Simulation summary

A surface Si atom (bonded to H and 2 Si, and to O of the adsorbate; 1.6 Å below the adsorbate-free surface's top heavy atom) beside reacted N2O (split into N2 (with no bond to the surface) and O (on Si)) on Si(100)-(2×1), with one NH2 and one H on each dimer, and every NH2 on the same side of the row (coverage 0.85 per nm²) was studied in PBEsol ΔSCF on r2SCAN+rVV10 geometries (remark: other products may be lower), where its binding energy Eb of the silicon 2p3/2 level with respect to the vacuum level of the surface without adsorbates (calibrated to one measured line) equals 104.52 eV and its Si 2p3/2 binding energy shift relative to the substrate peak equals 1.13 eV.
Within RPBE ΔSCF on r2SCAN+rVV10 geometries, a Si atom (bonded to 2 Cl, and to 2 Si and 2 Ti of the surface) of intact adsorbed SiCl2 on clean C54-TiSi2(001) (at a coverage of 0.64/nm²) (remark: its lab check passed, but had no case like this; the thin slab distorts; the surface is metastable, as it has a lower form; at best metastable, as a reacted form is lower) is found to have a binding energy of the Si 2p3/2 photoemission line (zero at the Fermi level, calibrated using one measured line) of 100.46 eV and a Si 2p3/2 binding energy shift relative to the substrate peak of 1.38 eV.
Within r2SCAN ΔSCF on r2SCAN+rVV10 geometries, a Si atom (bonded to 2 H and 2 Cl, and to O of the surface) of intact adsorbed SiH2Cl2 on clean monoclinic ZrO2(-111) surface (at a coverage of 0.75/nm²) (remark: its lab check passed, but had no case like this; at best metastable, as a reacted form is lower) is found to have a binding energy Eb of the silicon 2p3/2 level with respect to the vacuum level of the surface without adsorbates (calibrated to one measured line) of 106.94 eV.